{"formula": "K2 Li1 Na1 O12 Ta4", "sg": "Amm2", "xc": "PBEsol", "Na–neighbour distance averaged over the 4 closest atoms [Å]": 2.607}